According to HSE06+D3(BJ), ZrW2S6 (C2/m) has a heat of formation of -1.06 eV/atom.
At the PET-OMAD-S+D3(BJ) (machine-learned potential) level, Li2AgAuSnS4 (I222) (remark: doubtful: it relaxed to a cell whose proportions differ from the given one's by over 8%) shows a heat of formation of -0.50 eV/atom.
According to GGA-PBEsol, Hf2IrCu (Fm-3m) has a heat of formation of -0.54 eV/atom.
According to PET-OMAD-S (machine-learned potential), KRbLi2ZrTe4 (No. 3) has a heat of formation of -0.98 eV/atom.